Compound; Space group; System; Method; Maximum distance from Sn to its first-shell neighbors [Å]; Relative change in the (100) interplanar spacing [%]
orthorhombic S2SnTe2W; Imm2; +0.5% biaxial strain in the (100) plane; GGA-PBEsol; 3.099; -0.175